First-principles data

Ca1 Sn1 Zn1 [#186], at p = 0.5 GPa by HSE → electronic density of states near the Fermi level (within about 0.2 eV) 0.075 states/eV per atom
Ag1 Ga1 Ti6 [#187] by r2SCAN+SOC (remark: doubtful: the average over energy may be far from the value at the Fermi level itself, and can even change the other way) → electronic density of states near the Fermi level (within about 0.2 eV) 1.431 states/eV per atom
Bi1 Ni1 Sc2 [#38] by AM05 → electronic density of states near the Fermi level (within about 0.2 eV) 0.653 states/eV per atom, average electron speed at the Fermi level 2.787 10⁵ m/s
Fe3 Ge1 Rh4 [#123], at p = 8 GPa by r2SCAN+rVV10 → electronic density of states near the Fermi level (within about 0.2 eV) 0.627 states/eV per atom, near-EF spin polarization -63.73 %, maximum atom-resolved spin moment 3.359 Bohr magnetons
Ag5 Pd1 [#155], constrained to the Ag5In lattice by r2SCAN+D3(BJ) → electronic density of states near the Fermi level (within about 0.2 eV) 0.272 states/eV per atom
AgIr7 [P4/mmm] by OFR2 → electronic density of states near the Fermi level (within about 0.2 eV) 0.873 states/eV per atom
Pt2 Sr1 Zn3 [#191], [11-20]–[1-100] shear strain: +3.38% by GGA-PBEsol → electronic density of states near the Fermi level (within about 0.2 eV) 0.348 states/eV per atom, E(ε) − E(0) 2.802 meV/atom, σ_shear 1.447 GPa
Cd1 Se2 Sn1 [#123] by BEEF-vdW → electronic density of states near the Fermi level (within about 0.2 eV) 0.196 states/eV per atom
C1 Ge4 Si1 [#156], under uniaxial strain of +1.5% in the [1-100] direction by GGA-PBEsol → electronic density of states near the Fermi level (within about 0.2 eV) 0.093 states/eV per atom, E(ε) − E(0) 1.659 meV/atom, uniaxial stress (tension positive) 1.913 GPa
C1 Nb2 [#58] by GGA-PBEsol → electronic density of states near the Fermi level (within about 0.2 eV) 0.461 states/eV per atom, free-carrier plasma energy averaged over all directions 4.080 eV, product of resistivity and electron mean free path, averaged over directions 13.47 10⁻¹⁶ Ω m²
Cr1 Nb1 [#221], constrained to the TiNb lattice by GGA-PBEsol → electronic density of states near the Fermi level (within about 0.2 eV) 1.182 states/eV per atom, average electron speed at the Fermi level 4.270 10⁵ m/s, maximum atom-resolved spin moment 0.000 Bohr magnetons
C1 Hf1 N3 Nb3 [#99] by HISS → electronic density of states near the Fermi level (within about 0.2 eV) 0.340 states/eV per atom